Computed values

- diffusion of the Ni vacancy along the (101) twin boundary in MnP-type NiSi: PBEsol (remark: not checked against measurements) segregation energy referenced to the identical defect in bulk NiSi (negative values favor segregation) 0.01 eV